Simulation summary

Q: What does r2SCAN+rVV10 shifted to the HSE06 gap give for monoclinic C7H10N2O6 (space group P21)?
A: The zero-frequency electronic refractive index is 1.63, the ε∞ is 2.64, the optical constant n at 589 nm is 1.65, the long-wavelength birefringence is 0.204, the birefringence at 589 nm is 0.216 and the Abbe's number is 47.

Task: estimate the r2SCAN+U shifted to the HSE06 gap result for rhombohedral Ni(SO4)2 (space group R3).
Answer: zero-frequency electronic refractive index 1.84, ε∞ 3.37, optical constant n at 589 nm 1.91, long-wavelength birefringence 0.048, birefringence at 589 nm 0.118 and E_onset (direct absorption, α = 1/μm) 1.58 eV

Task: estimate the r2SCAN+U shifted to the HSE06 gap result for BaMn(BO3)2 (space group R-3).
Answer: zero-frequency electronic refractive index 2.00, ε∞ 4.01, optical constant n at 589 nm 2.10, long-wavelength birefringence 0.192, birefringence at 589 nm 0.239 and Abbe's number 13

Q: What does r2SCAN+rVV10 shifted to the HSE06 gap give for RbRuCl6 (space group R-3m)?
A: The zero-frequency electronic refractive index is 2.35, the ε∞ is 5.50, the optical constant n at 589 nm is 3.72, the long-wavelength birefringence is 0.052, the birefringence at 589 nm is 0.260 and the E_onset (direct absorption, α = 1/μm) is 1.77 eV.

Q: What does r2SCAN+U+rVV10 shifted to the HSE06 gap give for Rb2MoCl6 (space group R-3m)?
A: The zero-frequency electronic refractive index is 1.93, the ε∞ is 3.74, the optical constant n at 589 nm is 2.03, the E_onset (direct absorption, α = 1/μm) is 1.69 eV, the calculated blueshift of the absorption onset from the bandgap is 0.19 eV and the E_onset (direct absorption, α = 10/μm) is 2.63 eV.

Q: What does r2SCAN+rVV10 shifted to the HSE06 gap give for tetragonal ZnAt2 (space group P42/nmc)?
A: The zero-frequency electronic refractive index is 2.33, the ε∞ is 5.41, the optical constant n at 589 nm is 2.52, the long-wavelength birefringence is 0.016, the birefringence at 589 nm is 0.026 and the E_onset (direct absorption, α = 1/μm) is 2.24 eV.

Task: estimate the r2SCAN+rVV10 shifted to the HSE06 gap result for B1 RbH.
Answer: zero-frequency electronic refractive index 1.62, ε∞ 2.61, optical constant n at 589 nm 1.66, Abbe's number 17, E_onset (direct absorption, α = 1/μm) 3.90 eV and calculated blueshift of the absorption onset from the bandgap 0.00 eV

Task: estimate the r2SCAN shifted to the HSE06 gap result for rhombohedral RbIF6 (space group R-3).
Answer: zero-frequency electronic refractive index 1.66, ε∞ 2.76, optical constant n at 589 nm 1.70, long-wavelength birefringence 0.018, birefringence at 589 nm 0.014 and Abbe's number 26

Q: What does r2SCAN+rVV10 shifted to the HSE06 gap give for orthorhombic Ni(IO3)2·2H2O (space group Pbca)?
A: The zero-frequency electronic refractive index is 1.86, the ε∞ is 3.46, the optical constant n at 589 nm is 1.90, the long-wavelength birefringence is 0.082, the birefringence at 589 nm is 0.087 and the Abbe's number is 30.

Task: estimate the r2SCAN+rVV10 shifted to the HSE06 gap result for NaSn2SbBr8 (space group P2/m).
Answer: zero-frequency electronic refractive index 2.34, ε∞ 5.50, optical constant n at 589 nm 2.63, long-wavelength birefringence 0.098, birefringence at 589 nm 0.243 and E_onset (direct absorption, α = 1/μm) 2.56 eV

Task: estimate the r2SCAN+rVV10 shifted to the HSE06 gap result for monoclinic CsAgLaCl5 (cesium silver lanthanum chloride) (space group C2/c).
Answer: zero-frequency electronic refractive index 1.71, ε∞ 2.92, optical constant n at 589 nm 1.74, long-wavelength birefringence 0.039, birefringence at 589 nm 0.044 and Abbe's number 35

Task: estimate the r2SCAN shifted to the HSE06 gap result for Sillén-type BaBiO2Br (space group Cmcm).
Answer: zero-frequency electronic refractive index 2.02, ε∞ 4.07, optical constant n at 589 nm 2.07, long-wavelength birefringence 0.111, birefringence at 589 nm 0.122 and Abbe's number 26

Q: What does r2SCAN shifted to the HSE06 gap give for tetragonal Rb3AmF8 (rubidium americium fluoride) (space group I4/mmm)?
A: The zero-frequency electronic refractive index is 1.58, the ε∞ is 2.49, the optical constant n at 589 nm is 1.62, the long-wavelength birefringence is 0.014, the birefringence at 589 nm is 0.026 and the E_onset (direct absorption, α = 1/μm) is 3.13 eV.

Task: estimate the r2SCAN+rVV10 shifted to the HSE06 gap result for trigonal NaLiNbCl6 (sodium lithium niobium chloride) (space group P-31c).
Answer: zero-frequency electronic refractive index 1.90, ε∞ 3.63, optical constant n at 589 nm 1.75, long-wavelength birefringence 0.052, birefringence at 589 nm 0.221 and E_onset (direct absorption, α = 1/μm) 1.64 eV

Q: What does r2SCAN+rVV10 shifted to the HSE06 gap give for orthorhombic YAlTe3 (yttrium aluminum telluride) (space group Ama2)?
A: The zero-frequency electronic refractive index is 2.65, the ε∞ is 7.00, the optical constant n at 589 nm is 3.09, the long-wavelength birefringence is 0.140, the birefringence at 589 nm is 0.309 and the E_onset (direct absorption, α = 1/μm) is 2.08 eV.

Q: What does r2SCAN shifted to the HSE06 gap give for rhombohedral Ba(PF6)Cl (space group R3m)?
A: The zero-frequency electronic refractive index is 1.47, the ε∞ is 2.16, the optical constant n at 589 nm is 1.48, the long-wavelength birefringence is 0.042, the birefringence at 589 nm is 0.045 and the Abbe's number is 68.